Computed values

MnFe<sub>2</sub>O<sub>4</sub> (Fd-3m); DFT-PBEsol (remark: doubtful); density of states within about 0.4 eV of the Fermi level 0.746 states/eV per atom; spin polarisation near the Fermi level -70.04 %
Li<sub>3</sub>Mg<sub>3</sub>Hg<sub>2</sub> (P-6m2); DFT-PBE (remark: doubtful); density of states within about 0.4 eV of the Fermi level 0.341 states/eV per atom
CuMg (Pm-3m), point defect Au<sub>Mg</sub>, substitution level 1/16; DFT-PBEsol; density of states within about 0.4 eV of the Fermi level 0.288 states/eV per atom
CaIn2Si2 (P4mm), Mg substituting for In, 25% Mg; DFT-PBEsol (remark: doubtful); density of states within about 0.4 eV of the Fermi level 0.283 states/eV per atom
TaWMoN<sub>3</sub> (R3), with +0.75% equibiaxial strain applied parallel to (0001); DFT-r2SCAN; density of states within about 0.4 eV of the Fermi level 0.491 states/eV per atom
WMoPt<sub>3</sub>Al<sub>7</sub> (P312), point defect Ga<sub>Pt</sub> (site 2 of 3), doped with 11.1% gallium; DFT-r2SCAN; density of states within about 0.4 eV of the Fermi level 0.440 states/eV per atom
TiPt<sub>8</sub> (I4/mmm), point defect Ni<sub>Pt</sub> (next to 11 Pt and 1 Ti), doped with 12.5% nickel; DFT-PBEsol; density of states within about 0.4 eV of the Fermi level 0.903 states/eV per atom
PdPtTe<sub>2</sub>Se<sub>2</sub> (P3m1); DFT-PBEsol; density of states within about 0.4 eV of the Fermi level 0.394 states/eV per atom
Fe<sub>4</sub>Co (I4/m), point defect O<sub>i</sub><sup>0</sup>, 25-atom simulation cell; DFT-PBE; density of states within about 0.4 eV of the Fermi level 0.776 states/eV per atom; spin polarisation near the Fermi level -9.68 %; net spin moment of the cell 58.57 μB; largest spin moment on one atom 2.660 μB
Ge<sub>2</sub>SiC (Cm); r2SCAN+rVV10; density of states within about 0.4 eV of the Fermi level 0.154 states/eV per atom
Sn<sub>5</sub>Si<sub>4</sub>C<sub>3</sub> (Cm); DFT-PBE (remark: doubtful); density of states within about 0.4 eV of the Fermi level 0.267 states/eV per atom
CuAl<sub>3</sub> (C2/m), point defect Si<sub>Al</sub> (next to 8 Al and 4 Cu), substitution level 1/27; DFT-PBEsol; density of states within about 0.4 eV of the Fermi level 0.337 states/eV per atom